At the RPBE ΔSCF on r2SCAN+rVV10 geometries level, an Ir atom (bonded to 5 C, and to O and 3 Ir of the surface) of intact adsorbed (1,3-cyclohexadiene)(methylcyclopentadienyl)iridium on (2×2)-O_fcc/Ir(111) at θ_O = 0.25 (adsorbed at a surface density of 0.98 × 10¹⁴ per cm²) (remark: its lab check passed, but had no case like this; partly dissociated, with a bond stretched by over 18%; a bond of the surface opens; less sure for a transition metal in a compound) shows an Ir 4f7/2 binding energy (referenced to the Fermi level, calibrated to one measured line) of 61.11 eV and an Ir 4f7/2 CLS relative to the substrate component of 0.30 eV.